DFT results

When the etch step (*Si)2(*SiH)SiF + H2O(g) → (*Si)2SiF(OH) + *SiH2 (H2O breaking the Si-Si dimer bond) on Si(100)-(2×1), with one H on each dimer atom (1.18 nm² cell) is calculated with r2SCAN+rVV10 (remark: not checked against measurements), the reactant adsorption energy before reaction (negative means binding) is -0.29 eV and the reaction energy from the separated reactants to the product is -1.15 eV.